Calculations on B substituting for S (B$_{\mathrm{S}}$) in ordered ZnSe$_{0.25}$S$_{0.75}$ (P$\bar{4}$3m) (an ordered alloy, with the pure elements as reservoirs) with rev-vdW-DF2 with HSE06 band edges (remark: not checked against measurements) yield a formation energy with Fermi level in mid gap of 5.50 eV and a most stable charge with Fermi level in mid gap of -1 e.

With harmonic transition-state theory on r²SCAN+rVV10//rev-vdW-DF2, we obtain for the reaction Al(C2H5)(EtCp)* → Al(EtCp)* + C2H5* on Al/Ru-terminated RuAl(110) (remark: the same calculation in rev-vdW-DF2 missed its lab check on barriers; the slab's lower magnetic state isn't used) a log10 of the backward rate constant in s⁻¹ (300 °C, per site at unit coverages) of 5.4.

With ωB97M-V/SMD//B3LYP-D4 with 12 explicit outer waters and a learned potential's vibrations, we obtain for the aqueous conversion of [Sn(C6H4O2)(OH)]⁻ (trigonal pyramidal, singlet, ligand bound by 2 phenolic O) to [Sn(C6H4O2)(OH)(H2O)]⁻ (seesaw, singlet, ligand bound by 2 phenolic O) (balanced by liquid water; ligand, in any protonation state: catecholate) (remark: not checked against measurements; unsure by about 10 kJ/mol) a standard Gibbs energy change at 25 °C of 19.0 kJ/mol.

Calculations on an O atom (bonded to C and Si; one of 2 alike) of intact adsorbed Si(OMe)4 on bare Cu(111) (coverage 1.14 per nm²) with r²SCAN ΔSCF on r²SCAN+rVV10 geometries (remark: not checked against measurements) yield an initial-state part of the O 1s shift (relative to O bonded to C and Si in gaseous Si(OMe)4, after adding the adsorbate-free surface's work function) of 1.50 eV.

Calculations on an N vacancy with 2 H atoms added near the interface between Si$_{3}$N$_{4}$ and the polar faces of GaN (6.0 Å into the GaN from interface 2, the N face, (000-1), of GaN against Si3N4) with HISS (remark: one site in one model; the same calculation in HSE06 missed its lab check) yield a transition level above valence band of GaN (+1/-1) of 3.72 eV.

Calculations on Ni(CH3C(CH2)CH3) adsorbed on Al-terminated NiAl(100) with rev-vdW-DF2 (remark: this method missed its lab check) yield a formation energy (against Ni(s), CH4(g) and H2(g)) of 1.50 eV.

With DD-r²SCAN, we obtain for Ge on Zn's site in zinc-blende ZnSe (F-43m) (in its lowest form at each charge) (remark: not checked against measurements) an isotropic principal value of the elastic dipole (positive if it expands the crystal) (charge +1, Fermi level at the valence band top) of 4.9 eV.

With RPBE//r²SCAN+rVV10, we obtain for the etch step CHF3(g) → CHF2 (on 1 As) + F (on 1 In) (CHF3 breaking its C-F bond) on bare (110) surface of InAs (1.57 nm² cell) (remark: not checked against measurements) an adsorption energy before reaction (negative if bound) of 0.11 eV and a reaction energy (from the separated reactants to the product) of 0.03 eV.

With LAK on r²SCAN geometries, we obtain for an O atom (bonded to 3 Ga; 2.66 Å from the defect) at an O vacancy holding two H (charge +2; as one H on metal and a hydroxyl; the missing O was bonded to 2 Ga and 1 Zn; nearest metals Ga at 1.8 Å, Ga at 2.1 Å, Zn at 2.5 Å, Ga at 2.9 Å and Ga at 3.1 Å) in amorphous Ga-Zn oxide (Ga:Zn = 5:1) (remark: such values missed their lab check; a learned potential made the glass) a quadrupole coupling C_Q of ¹⁷O of 4.97 MHz.

Calculations on an In atom (with a share of the trapped electrons; neighbours O at 2.10, 2.19, 2.23 and 2.28 Å; nearest metal Ga at 2.62 Å; 4.56 Å from the defect) at interstitial H (charge -1; as a hydroxyl; nearest metals Ga at 2.5 Å, Ga at 2.5 Å, Ga at 2.6 Å, Ga at 2.6 Å and Ga at 3.0 Å) in amorphous indium gallium oxide with an atomic In:Ga ratio of 1:5 with r²SCAN ΔSCF (remark: not checked against measurements; a learned potential made the glass; metals trap two of the electrons, and in HSE06 such forms are almost never as stable as charge +1; without the cell's charged background, about 0.2 eV higher per unit of positive charge) yield a core-level In 3d binding-energy shift (relative to its element's mean in the defect-free film) of -0.75 eV.

With HSE06 at r²SCAN's lattice, we obtain for C on O's site next to a vacancy of O in HfO2 (Pca21) (charge +3, at a 3-fold site of O and a 4-fold site of O, C1 symmetry) a bond length C-O (at the defect) of 1.396 Å.

With PBEsol on r²SCAN geometries, we obtain for Cu substituting for Ir (Cu$_{\mathrm{Ir}}$) in IrSi (Pnma) (remark: not checked against measurements) a solution energy (against bulk Cu and bulk Ir) of 0.76 eV.